Calculations on aqueous [Sn(HSO4)(SO4)(OH)(H2O)3] (octahedral, singlet, ligand bound by 2 sulfuryl O, protonated at sulfuryl O; ligand, in any protonation state: sulfate) with ωB97M-V/SMD//B3LYP-D4 with no outer waters yield a highest occupied orbital eigenvalue εH of -10.632 eV, an orbital energy of the possibly diffuse LUMO of -0.205 eV, a continuum solvation free energy ΔG_solv of -318.3 kJ mol⁻¹ and a dipole magnitude of 24.13 D. With ωB97M-V/SMD//B3LYP-D4 with no outer waters, we obtain for Ce(C9H6NO)(H2O)6²⁺ (aq) (square antiprismatic, doublet, ligand bound by 1 phenolic O and 1 ring N; ligand, in any protonation state: 8-hydroxyquinolinate) a highest occupied orbital eigenvalue εH of -7.842 eV, an orbital energy of the possibly diffuse LUMO of 0.171 eV, a continuum solvation free energy ΔG_solv of -860.3 kJ mol⁻¹ and a molecular dipole moment referenced to the center of mass of 15.74 D.